Formula; Symmetry; Functional; Bulk modulus [GPa]
Cd4 Hg2 S1 Se2 Te3; C2; SevenNet-0+D3(BJ) (machine-learned potential); 44
Se3 Te1 Zr2; P3m1; rev-vdW-DF2; 32
Al5 N3 P2; R3m; PET-MAD-S 1.6 (machine-learned potential); 135
Al2 Ca1 Zn1; R-3m; HSE06; 47
Cu1 Pt4; I4/mmm; PBEsol; 262
As2 Cu2 K3 Na1; Pm; PET-OMat-S (machine-learned potential); 20
Mo1 Ti2 Zn1; P4/mmm; PBEsol; 144
Nb6 Ni1 Pt1; Pm-3; HSE06; 212
Pd1 Sn1 Te1; F-43m; AM05; 86
Mo2IrNi; Cmmm; MACE-MPA-0 (machine-learned potential); 291
InSbTe4; C2/m; SevenNet-l3i5 (machine-learned potential); 37
Ir1 Mg1 Pt1 Zn1; F-43m; PBEsol; 182
β-ZrSi; Cmcm; PBEsol; 152
antiperovskite La3InO; -; PET-OMAD-S (machine-learned potential); 64
As1 C2 Se1 V4; P-6m2; PET-MAD-S 1.6 (machine-learned potential); 182
C1 N2 O1 Zr4; P2/m; MACE-MPA-0 (machine-learned potential); 237